NV defect (q = −1) in (−1, −1, 0)%-strained diamond (3% C-13) with a single Ge in a side position; PBE (216 sites) and PyCCE; nuclear-spin quantum memories per color center: 0.956; Ramsey coherence time T$_{2}$*: 0.513 µs
Li2BeS2 (P-4m2); r²SCAN+rVV10; net magnetization: 0.00 μ_B/atom